Task: estimate the PBEsol on rescaled r²SCAN geometries result for a free-standing 0.66 nm thick (001) film of Al3Hf (space group I4/mmm) (D022 structure, 3 atomic layers, both faces Al-terminated).
Answer: DOS at EF 0.519 states/(eV atom)